DFT results

- SmBS3 (space group Pna21, orthorhombic): r2SCAN elastic constant C11 84.6 GPa, elastic constant C12 55.4 GPa, elastic constant C13 48.8 GPa, elastic constant C22 67.1 GPa, elastic constant C23 44.5 GPa, elastic constant C33 102 GPa
- CdAsP (space group I212121, orthorhombic): r2SCAN elastic constant C44 37.8 GPa, elastic constant C55 40.4 GPa, elastic constant C66 33.2 GPa